Simulation summary

The (100) face of orthorhombic Al₅AuPtSr in Imm2 (10.3 Å thick) was studied in r2SCAN, where its DOS near EF (about ±0.2 eV) equals 0.381 states/eV per atom.
The (110) face of monoclinic Zn₃Pd₂Sr₂ in C2/m (11.4 Å thick) was studied in PBEsol, where its DOS near EF (about ±0.2 eV) equals 0.480 states/eV per atom.
Experimentally, Ni3Fe (Cu3Au type, Pm-3m) has an ordered moment of 2.97 μB (for Fe, ordered, neutron diffraction). Within r2SCAN, Ni3Fe in P4/mmm is found to have a DOS near EF (about ±0.2 eV) of 0.993 states/eV per atom, a mean Fermi velocity ⟨vF⟩ of 3.159 10⁵ m/s, a spin polarization near EF of -70.26 % and a largest local spin magnetic moment μ_spin of 2.968 Bohr magnetons.
Within r2SCAN+rVV10, the (110) surface of MgTiAuAg in F-43m (11.4 Å film) is found to have a DOS near EF (about ±0.2 eV) of 0.624 states/eV per atom.
Within HISS, the (001) face of orthorhombic SnIn in Pmmn (20.1 Å thick) is found to have a DOS near EF (about ±0.2 eV) of 0.342 states/eV per atom.
Within PBEsol, the (001) surface of NiBi2O6 in P42/mnm (19.5 Å film) is found to have a DOS near EF (about ±0.2 eV) of 0.402 states/eV per atom and a spin polarization near EF of 0.07 %.
The (001) face of monoclinic MgSr₈Ba₂ in C2/m (8.7 Å thick) was studied in HSE12s, where its DOS near EF (about ±0.2 eV) equals 1.295 states/eV per atom.
The (100) surface of TaGa2Al in I4/mmm (15.2 Å film) was studied in HSE06, where its DOS near EF (about ±0.2 eV) equals 0.257 states/eV per atom.
The (101) face of tetragonal Au₃Y₂Ca in P4/mmm (10.1 Å thick) was studied in r2SCAN+SOC, where its DOS near EF (about ±0.2 eV) equals 0.712 states/eV per atom.
The (100) face of alpha-AuTi (5.0 Å thick) was studied in MS-B86bl, where its DOS near EF (about ±0.2 eV) equals 1.482 states/eV per atom.
Within LDA, the (100) face of tetragonal Ir₂YP₂ in P4/nmm (8.2 Å thick) is found to have a DOS near EF (about ±0.2 eV) of 0.476 states/eV per atom.
orthorhombic SnGa₂ZnSr in Imm2 was studied in r2SCAN+SOC, where its DOS near EF (about ±0.2 eV) equals 0.189 states/eV per atom.